Q: What does r2SCAN ΔSCF give for an Al atom (bonded to 1 O at 1.90 Å and 5 Ti at 2.76 to 3.14 Å; 2.7 Å from the defect's centre; in the electrode's outer plane) at a Ti vacancy (in the electrode's outer plane) in a stack of monoclinic HfO2(001) film with Ti3AlC(001) top and bottom electrodes (remark: atoms' shifts narrowly missed their lab check; one small model of the interface; atoms move off their sites; the stack's own moments are left out)?
A: The core-level Al 2p binding energy (from the Fermi level, calibrated to one measured line) is 72.95 eV.